Calculated properties

With r²SCAN+rVV10, we obtain for CaCuScTe3 in Pnma a computed least direct gap with spin-orbit coupling of 0.38 eV. Calculations on Ac$_{3}$Al$_{2}$RhO$_{9}$ in P$\bar{3}$m1, #164 with r²SCAN yield a computed least direct gap with spin-orbit coupling of 2.15 eV. With r²SCAN, we obtain for NaAu(SO$_{4}$)$_{2}$ in P2$_{1}$/c, #14 a computed least direct gap with spin-orbit coupling of 2.31 eV. With r²SCAN+rVV10, we obtain for Tl$_{2}$CS$_{3}$ in C2/c, #15 a computed least direct gap with spin-orbit coupling of 1.80 eV. Calculations on Y2Ag3ScTe6 in C2/m with r²SCAN+rVV10 yield a computed least direct gap with spin-orbit coupling of 0.96 eV. With r²SCAN, we obtain for Na$_{2}$HfSi$_{2}$O$_{7}$ in P$\bar{1}$, #2 a computed least direct gap with spin-orbit coupling of 5.40 eV. Calculations on Na$_{4}$SnGe$_{2}$S$_{6}$ in C2, #5 with r²SCAN yield a computed least direct gap with spin-orbit coupling of 2.25 eV. With r²SCAN+rVV10, we obtain for In$_{2}$Te$_{5}$(II) in C2/c, #15 a computed least direct gap with spin-orbit coupling of 1.12 eV. With r²SCAN+rVV10, we obtain for Sn2Se3 in Pnma a computed least direct gap with spin-orbit coupling of 0.57 eV. Calculations on Na2ZrSn3Se6 in C2/m with r²SCAN+rVV10 yield a computed least direct gap with spin-orbit coupling of 0.85 eV. With r²SCAN+rVV10, we obtain for AlTeI in C2/m, #12 a computed least direct gap with spin-orbit coupling of 1.78 eV. Calculations on Bi$_{2}$ZnO$_{4}$ in P4$_{2}$/mbc, #135 with r²SCAN yield a computed least direct gap with spin-orbit coupling of 2.58 eV.